InN:Si (P63mc, [Si] = 2.0×10²¹ cm⁻³, 6.25% of In sites) (neutral dopants in a periodic supercell, undoped r2SCAN lattice parameters) was studied in r²SCAN (remark: not checked against measurements), where its change from spin-orbit coupling in the Fermi level's depth in the band (undoped host with as many electrons in rigid bands) equals -0.002 eV. Cu-doped ZnTe (F-43m, 6.25% of Zn sites substituted, 1.1×10²¹ cm⁻³) (periodic impurities in the neutral charge state, lattice vectors from r2SCAN+rVV10 before doping) was studied in r²SCAN (remark: not checked against measurements), where its change from spin-orbit coupling in the Fermi level's depth in the band (undoped host with as many holes in rigid bands) equals 0.173 eV. Within r²SCAN, Si3Ge (P-4m2) with a substitutional Al concentration of 1.9×10²⁰/cm³ (0.521% of Si lattice sites) (ordered alloy, periodic neutral dopants, 2Si+2Ge neighbor site, undoped r2SCAN lattice parameters, site sym. mm2) (remark: not checked against measurements; another form is close in energy, and other methods may prefer it) is found to have a change from spin-orbit coupling in the Fermi level's depth in the band (undoped host with as many holes in rigid bands) of 0.035 eV. AlSb (F-43m) with Cd replacing 3.12% of the Al atoms (5.4×10²⁰ cm⁻³) (periodic impurities in the neutral charge state, lattice vectors from r2SCAN+rVV10 before doping) was studied in r²SCAN (remark: not checked against measurements), where its change from spin-orbit coupling in the Fermi level's depth in the band (undoped host with as many holes in rigid bands) equals 0.132 eV. GaN:Cl (P63mc, [Cl] = 1.2×10²¹ cm⁻³, 2.78% of N sites) (neutral dopants in a periodic supercell, undoped r2SCAN lattice parameters) was studied in r²SCAN (remark: not checked against measurements), where its change from spin-orbit coupling in the Fermi level's depth in the band (undoped host with as many electrons in rigid bands) equals -0.001 eV. InAlP2 (P-4m2) with Be on 6.25% of the In sites (6.8×10²⁰ cm⁻³) (ordered alloy, periodic array of neutral dopants, at the undoped r2SCAN lattice) was studied in r²SCAN (remark: not checked against measurements), where its change from spin-orbit coupling in the Fermi level's depth in the band (undoped host with as many holes in rigid bands) equals 0.025 eV. BP (F-43m) with C on 6.25% of the P sites (2.7×10²¹ cm⁻³) (periodic array of neutral dopants, at the undoped r2SCAN lattice) was studied in r²SCAN (remark: not checked against measurements), where its change from spin-orbit coupling in the Fermi level's depth in the band (undoped host with as many holes in rigid bands) equals 0.014 eV.